* dihafnium selenide in P6_3/mmc, #194: DFT-HSE06 near-Fermi-level density of states (DOS, window half-width ≈ 0.2 eV) 0.316 states/eV per atom, Voigt–Reuss–Hill shear modulus 75.34 GPa, modulus of elasticity (Hill average) 188.5 GPa, C11 189.4 GPa, C12 83.16 GPa, C13 82.58 GPa